DFT results

According to HSE06, RbLuGeSe₃ (P2₁/m) has a calculated smallest direct gap of 1.61 eV and a calculated Eg (with SOC) of 1.52 eV.

At the r2SCAN level, NbWMo (I4mm) shows a number of 4d electrons per niobium atom in filled states of 4.2, a Nb 4d-band center vs. EF (occupied states) of -2.38 eV, a number of 5d electrons per tungsten atom in filled states of 4.9, a W 5d-band center vs. EF (occupied states) of -2.51 eV, a number of 4d electrons per molybdenum atom in filled states of 5.2 and a Mo 4d-band center vs. EF (occupied states) of -2.46 eV.

According to r2SCAN, Nb₄Sn₂C (Pbam) has a real relative permittivity (n² − k²) at 633 nm of 6.8 and an imaginary part of the dielectric function at 633 nm of 22.

According to r2SCAN, Mg₂TaPd₈ (C2/m) has an average net Bader charge per Mg atom of 1.59 e, an average net Bader charge per Ta atom of 1.65 e and an average net Bader charge per Pd atom of -0.60 e.

According to r2SCAN+rVV10 shifted to the HSE06 gap, C₁₄H₁₂F₂MgO₆ (P2₁/c) has a zero-frequency electronic refractive index of 1.70, a high-frequency dielectric constant of 2.90, a n(589 nm) of 1.75, a long-wavelength refractive-index anisotropy of 0.379, a birefringence (λ = 589 nm) of 0.430 and an Abbe number of 23.

At the r2SCAN level, Pt₃Ag₂Au (P3̄m1) shows a Vzz(Ag) of -5.47 ×10²¹ V/m² and an EFG asymmetry (Ag) of 0.00.

According to r2SCAN shifted to the HSE06 gap + spin-orbit coupling, K₃Tl₅Br₈ (R3̄m) has a zero-frequency electronic refractive index of 2.00, a high-frequency dielectric constant of 4.01, a n(589 nm) of 2.10, a long-wavelength refractive-index anisotropy of 0.007, a birefringence (λ = 589 nm) of 0.009 and a direct absorption edge (α = 1 μm⁻¹) of 2.81 eV.

At the r2SCAN level, Ni₃Rh (C2/m) shows a Rh local moment of 0.79 Bohr magnetons.

At the r2SCAN level, Nb₂IrGa (Pmmm) shows an interband contribution to ε2 at 3 eV of 22 and an interband contribution to ε2 at 5 eV of 13.

According to r2SCAN, CaMg5In6 (Immm) has a reflectivity at 450 nm of 77 %, a reflectivity at 550 nm of 76 %, a reflectivity at 633 nm of 77 % and a reflectivity at 650 nm of 77 %.

According to r2SCAN, Na₃Sm₂BiS₆ (C2/m) has a Vzz(Bi) of -3.50 ×10²¹ V/m², an EFG asymmetry (Bi) of 0.10, a magnitude of the Bi quadrupole coupling constant of 35.8 MHz and a highest pure quadrupole resonance frequency of bismuth of 5.96 MHz.

At the r2SCAN level, NaGe₆As₆ (C2/m) shows a nearest-neighbour spacing d(Ge–Ge) of 2.45 angstrom, a minimum Ge–As interatomic distance of 2.46 angstrom and a minimum Na–As interatomic distance of 3.11 angstrom.

At the r2SCAN+rVV10 level, Mg₄In₃Bi₂ (P1̄) shows a density of states at the Fermi level with spin-orbit coupling of 0.38 per eV per atom.

At the r2SCAN+rVV10 level, BaCuCmTe3 (Cmcm) shows a stiffness matrix element C44 of 6.1 GPa, a stiffness matrix element C55 of 23.5 GPa and a stiffness matrix element C66 of 34.4 GPa.

At the r2SCAN level, YCuSi (P6̄m2) shows a Vzz(Si) of 0.31 ×10²¹ V/m² and an EFG asymmetry (Si) of 0.00.

According to r2SCAN, BaZn2Ga (R-3m) has a number of 4p electrons per gallium atom in filled states of 3.6 and a Ga 4p-band center vs. EF (occupied states) of -2.61 eV.

At the r2SCAN+U+rVV10 shifted to the HSE06 gap level, FeCrO₂Br₂ (Pmm2) shows a calculated energy difference ΔE (absorption onset minus band gap) of 0.54 eV, a direct absorption edge (α = 10 μm⁻¹) of 3.21 eV, a linear absorption coefficient (direct transitions, 589 nm) of 0.00 per μm and an ideal PCE at 0.5 μm absorber thickness (direct transitions only) of 7.7 %.

At the r2SCAN level, YAg₂SbSe₄ (P2/m) shows a linear pressure coefficient of Eg of -49.4 meV/GPa, a calculated ∂Eg/∂(ln V) of 3.01 eV, a calculated volume deformation potential of the minimum direct band gap of 0.22 eV and a bulk modulus of 60.9 GPa.

According to r2SCAN+rVV10, InTi3Te6 (P21/m) has a minimum Ti–Te interatomic distance of 2.71 angstrom and a minimum In–Te interatomic distance of 3.16 angstrom.

According to r2SCAN+U, PdF2-type nickelous fluoride has a magnetization M of 0.0 μ_B/atom.

According to r2SCAN, W₄Ir₅Ga (P4/mmm) has a 400–700 nm absorption cross section per volume of a sphere in water in the small-particle limit of 9.2 μm²/μm³ and a 700–1350 nm absorption cross section per volume of a sphere in water in the small-particle limit of 4.5 μm²/μm³.

At the r2SCAN level, MgCo₄In (F4̄3m) shows a Vzz(Mg) of 0.00 ×10²¹ V/m², a Vzz(Co) of -3.03 ×10²¹ V/m², an EFG asymmetry (Co) of 0.00, a magnitude of the Co quadrupole coupling constant of 30.8 MHz, a highest pure quadrupole resonance frequency of cobalt of 6.60 MHz and a Vzz(In) of 0.00 ×10²¹ V/m².

At the r2SCAN+rVV10 level, CsTlNpTe₃ (P2₁/m) shows a density of states at the Fermi level with spin-orbit coupling of 0.45 per eV per atom.

According to r2SCAN, Ba₆Sr₂Ca (P2₁/m) has a stiffness matrix element C44 of 6.1 GPa, a stiffness matrix element C55 of 5.9 GPa, a stiffness matrix element C66 of 6.2 GPa, a stiffness matrix element C15 of 0.1 GPa, a stiffness matrix element C25 of 0.1 GPa and a stiffness matrix element C35 of 0.1 GPa.